fluorite-type In2Au (+0.8% [111] uniaxial strain) was studied in r2SCAN+SOC, where its electronic DOS in a window of about ±0.2 eV centered on the Fermi energy equals 0.327 states/eV per atom, its average band velocity magnitude at E_F equals 11.48 10⁵ m/s, its energy difference ΔE with respect to the unstrained lattice equals 0.041 meV per atom and its σ (uniaxial, tension positive) equals 0.228 GPa.